Computed values

ordered Ta0.5Nb0.5Ru (P4/mmm) by MACE-MPA-0 (machine-learned potential) -> mean atomic volume 16.2 Å³ per atom